Simulation summary

When Ti4AuC2Sb in P-6m2 is calculated with r2SCAN meta-GGA, the Drude plasma frequency is 3.39 eV, the root-mean-square Fermi velocity is 3.39 ×10⁵ m/s, the interconnect figure of merit ρλ is 15.5 ×10⁻¹⁶ Ω m², the minimum unscreened plasma frequency is 3.17 eV, the ω_p,max is 3.50 eV and the resistivity–mean free path product along the best axis is 15.2 ×10⁻¹⁶ Ω m².
We ran r2SCAN meta-GGA on Y6Ge2TeS3 in No. 12 and found that its Drude plasma frequency is 3.48 eV, its root-mean-square Fermi velocity is 6.45 ×10⁵ m/s, its interconnect figure of merit ρλ is 26.9 ×10⁻¹⁶ Ω m², its minimum unscreened plasma frequency is 2.83 eV, its ω_p,max is 3.86 eV and its resistivity–mean free path product along the best axis is 21.3 ×10⁻¹⁶ Ω m².
When Y6CO5 in No. 12 is calculated with r2SCAN meta-GGA, the Drude plasma frequency is 5.40 eV, the root-mean-square Fermi velocity is 7.72 ×10⁵ m/s, the interconnect figure of merit ρλ is 13.5 ×10⁻¹⁶ Ω m², the minimum unscreened plasma frequency is 5.25 eV, the ω_p,max is 5.57 eV and the resistivity–mean free path product along the best axis is 12.8 ×10⁻¹⁶ Ω m².
When CaNiRh2B in P4/mmm is calculated with r2SCAN meta-GGA, the Drude plasma frequency is 3.69 eV, the root-mean-square Fermi velocity is 3.73 ×10⁵ m/s, the interconnect figure of merit ρλ is 15.3 ×10⁻¹⁶ Ω m², the minimum unscreened plasma frequency is 3.33 eV, the ω_p,max is 3.86 eV and the resistivity–mean free path product along the best axis is 14.1 ×10⁻¹⁶ Ω m².
When Nb2Rh3Pd3 in No. 47 is calculated with r2SCAN meta-GGA, the Drude plasma frequency is 3.67 eV, the root-mean-square Fermi velocity is 4.13 ×10⁵ m/s, the interconnect figure of merit ρλ is 18.4 ×10⁻¹⁶ Ω m², the minimum unscreened plasma frequency is 3.33 eV, the ω_p,max is 3.99 eV and the resistivity–mean free path product along the best axis is 14.5 ×10⁻¹⁶ Ω m².
When Rh2SbTe3 in Pm is calculated with r2SCAN meta-GGA, the Drude plasma frequency is 3.13 eV, the root-mean-square Fermi velocity is 4.42 ×10⁵ m/s, the interconnect figure of merit ρλ is 24.0 ×10⁻¹⁶ Ω m², the minimum unscreened plasma frequency is 2.78 eV, the ω_p,max is 3.38 eV and the resistivity–mean free path product along the best axis is 21.4 ×10⁻¹⁶ Ω m².
When Ba5In6 in No. 187 is calculated with r2SCAN meta-GGA, the Drude plasma frequency is 1.99 eV, the root-mean-square Fermi velocity is 3.14 ×10⁵ m/s, the interconnect figure of merit ρλ is 43.1 ×10⁻¹⁶ Ω m², the minimum unscreened plasma frequency is 1.96 eV, the ω_p,max is 2.04 eV and the resistivity–mean free path product along the best axis is 42.2 ×10⁻¹⁶ Ω m².
When LaAg4Sn in No. 216 is calculated with r2SCAN meta-GGA, the Drude plasma frequency is 4.17 eV, the root-mean-square Fermi velocity is 5.57 ×10⁵ m/s and the interconnect figure of merit ρλ is 16.4 ×10⁻¹⁶ Ω m².
When Ta6WFe in No. 139 is calculated with r2SCAN meta-GGA, the Drude plasma frequency is 5.10 eV, the root-mean-square Fermi velocity is 4.89 ×10⁵ m/s, the interconnect figure of merit ρλ is 9.98 ×10⁻¹⁶ Ω m², the minimum unscreened plasma frequency is 3.77 eV, the ω_p,max is 5.65 eV and the resistivity–mean free path product along the best axis is 8.09 ×10⁻¹⁶ Ω m².
We ran r2SCAN meta-GGA on Sc4Rh2Au in No. 166 and found that its Drude plasma frequency is 3.69 eV, its root-mean-square Fermi velocity is 4.83 ×10⁵ m/s, its interconnect figure of merit ρλ is 18.0 ×10⁻¹⁶ Ω m², its minimum unscreened plasma frequency is 3.49 eV, its ω_p,max is 3.79 eV and its resistivity–mean free path product along the best axis is 17.3 ×10⁻¹⁶ Ω m².
We ran r2SCAN meta-GGA on Ta2Ru5Rh in No. 55 and found that its Drude plasma frequency is 5.91 eV, its root-mean-square Fermi velocity is 4.45 ×10⁵ m/s, its interconnect figure of merit ρλ is 6.89 ×10⁻¹⁶ Ω m², its minimum unscreened plasma frequency is 5.55 eV, its ω_p,max is 6.43 eV and its resistivity–mean free path product along the best axis is 5.84 ×10⁻¹⁶ Ω m².
We ran r2SCAN meta-GGA on EuRh3C in No. 221 and found that its Drude plasma frequency is 2.91 eV, its root-mean-square Fermi velocity is 1.79 ×10⁵ m/s and its interconnect figure of merit ρλ is 15.8 ×10⁻¹⁶ Ω m².
We ran r2SCAN meta-GGA on WCo2B4 in Immm and found that its Drude plasma frequency is 4.03 eV, its root-mean-square Fermi velocity is 4.78 ×10⁵ m/s, its interconnect figure of merit ρλ is 15.4 ×10⁻¹⁶ Ω m², its minimum unscreened plasma frequency is 3.33 eV, its ω_p,max is 4.72 eV and its resistivity–mean free path product along the best axis is 11.8 ×10⁻¹⁶ Ω m².
When Mn2V3Te8 in No. 12 is calculated with r2SCAN+rVV10, the Drude plasma frequency is 1.71 eV, the root-mean-square Fermi velocity is 2.58 ×10⁵ m/s, the interconnect figure of merit ρλ is 51.1 ×10⁻¹⁶ Ω m², the minimum unscreened plasma frequency is 1.56 eV, the ω_p,max is 1.85 eV and the resistivity–mean free path product along the best axis is 43.0 ×10⁻¹⁶ Ω m².
We ran r2SCAN meta-GGA on YSc2CBi in No. 123 and found that its Drude plasma frequency is 4.15 eV, its root-mean-square Fermi velocity is 4.52 ×10⁵ m/s, its interconnect figure of merit ρλ is 13.4 ×10⁻¹⁶ Ω m², its minimum unscreened plasma frequency is 4.10 eV, its ω_p,max is 4.25 eV and its resistivity–mean free path product along the best axis is 12.6 ×10⁻¹⁶ Ω m².
We ran r2SCAN+rVV10 on Ba4Pt2I in R-3m and found that its Drude plasma frequency is 2.36 eV, its root-mean-square Fermi velocity is 4.36 ×10⁵ m/s, its interconnect figure of merit ρλ is 39.4 ×10⁻¹⁶ Ω m², its minimum unscreened plasma frequency is 1.19 eV, its ω_p,max is 2.77 eV and its resistivity–mean free path product along the best axis is 29.4 ×10⁻¹⁶ Ω m².
We ran r2SCAN meta-GGA on Sc3TiNi4 in No. 123 and found that its Drude plasma frequency is 4.74 eV, its root-mean-square Fermi velocity is 4.50 ×10⁵ m/s, its interconnect figure of merit ρλ is 10.3 ×10⁻¹⁶ Ω m², its minimum unscreened plasma frequency is 2.88 eV, its ω_p,max is 5.43 eV and its resistivity–mean free path product along the best axis is 8.06 ×10⁻¹⁶ Ω m².
We ran r2SCAN meta-GGA on B2 YCd in Pm-3m and found that its Drude plasma frequency is 4.30 eV, its root-mean-square Fermi velocity is 4.78 ×10⁵ m/s and its interconnect figure of merit ρλ is 13.2 ×10⁻¹⁶ Ω m².
We ran r2SCAN meta-GGA on La2Au5Al3 in No. 72 and found that its Drude plasma frequency is 3.12 eV, its root-mean-square Fermi velocity is 3.67 ×10⁵ m/s, its interconnect figure of merit ρλ is 20.4 ×10⁻¹⁶ Ω m², its minimum unscreened plasma frequency is 2.57 eV, its ω_p,max is 3.91 eV and its resistivity–mean free path product along the best axis is 13.4 ×10⁻¹⁶ Ω m².
When Ac2Pt3GaSi4 in No. 115 is calculated with r2SCAN meta-GGA, the Drude plasma frequency is 4.38 eV, the root-mean-square Fermi velocity is 6.58 ×10⁵ m/s, the interconnect figure of merit ρλ is 17.7 ×10⁻¹⁶ Ω m², the minimum unscreened plasma frequency is 2.14 eV, the ω_p,max is 5.15 eV and the resistivity–mean free path product along the best axis is 13.0 ×10⁻¹⁶ Ω m².
We ran r2SCAN meta-GGA on Cu3Al2Se6 in I-42d and found that its Drude plasma frequency is 2.18 eV, its root-mean-square Fermi velocity is 2.45 ×10⁵ m/s, its interconnect figure of merit ρλ is 28.5 ×10⁻¹⁶ Ω m², its minimum unscreened plasma frequency is 1.78 eV, its ω_p,max is 2.36 eV and its resistivity–mean free path product along the best axis is 24.8 ×10⁻¹⁶ Ω m².
When Nb5O9 in P-1 is calculated with r2SCAN meta-GGA, the Drude plasma frequency is 0.92 eV, the root-mean-square Fermi velocity is 1.52 ×10⁵ m/s, the interconnect figure of merit ρλ is 93.8 ×10⁻¹⁶ Ω m², the minimum unscreened plasma frequency is 0.76 eV, the ω_p,max is 1.06 eV and the resistivity–mean free path product along the best axis is 72.8 ×10⁻¹⁶ Ω m².
When Ti2PtC in No. 166 is calculated with r2SCAN meta-GGA, the Drude plasma frequency is 4.17 eV, the root-mean-square Fermi velocity is 3.87 ×10⁵ m/s, the interconnect figure of merit ρλ is 11.5 ×10⁻¹⁶ Ω m², the minimum unscreened plasma frequency is 2.15 eV, the ω_p,max is 4.88 eV and the resistivity–mean free path product along the best axis is 8.59 ×10⁻¹⁶ Ω m².
We ran r2SCAN meta-GGA on SrNiRhGa2 in I-4m2 and found that its Drude plasma frequency is 4.17 eV, its root-mean-square Fermi velocity is 6.41 ×10⁵ m/s, its interconnect figure of merit ρλ is 19.1 ×10⁻¹⁶ Ω m², its minimum unscreened plasma frequency is 3.62 eV, its ω_p,max is 5.10 eV and its resistivity–mean free path product along the best axis is 13.6 ×10⁻¹⁶ Ω m².